Simulation summary

A neutral H interstitial in TiNbAl6 (space group C2/m) (24-atom cell, from the pure elements) was studied in PBE (remark: doubtful: it includes the strain energy of another functional's geometry), where its formation energy equals 0.34 eV. ScGeSbTe$_{4}$ (space group R3m) was studied in r2SCAN+rVV10, where its lattice constant a equals 4.171 Å and its lattice constant c equals 41.95 Å. Sn2Ge2Te3Se (space group Pm) was studied in PET-MAD-S 1.6 (machine-learned potential) (remark: doubtful: it includes the strain energy of another functional's geometry), where its formation energy equals -0.16 eV/atom. A sheet of Ge4SSeTe2 (space group Pm) (1 layer) was studied in r2SCAN (remark: doubtful: it includes the strain energy of another functional's geometry), where its formation energy equals -0.06 eV/atom.